Calculated properties

Formula  Space group  Case  Functional  Remark  Result  experiment
MgCdCo2O4  R3m  -  vdW-DF-C09  -  net spin moment 0.73 μ_B/atom  -
tetragonal La1 O6 Rb1 Ti2  P4/mmm  -  PBE  -  unit-cell edge length a 3.968 angstrom; lattice parameter c 7.899 angstrom; crystallographic density D_x 5.556 g/cm^3; mean nearest-neighbor separation 2.130 angstrom  -
GeBiSbTe4  -  sheet, +2% biaxial strain in its plane  WC  doubtful: the gap is so narrow that the bands may be inverted  electron effective mass m* 0.09 mₑ  -
ilmenite-type MnNiO3  -  +4.5% strain along [1-100], no Poisson relaxation  PW91  not the ground state  m_h* (harmonic average over directions) 1.784 mₑ; maximum local spin moment 2.954 μ_B  unstrained MnNiO3 (R-3): ordered moment = 2.2 μB (for Mn, neutron diffraction)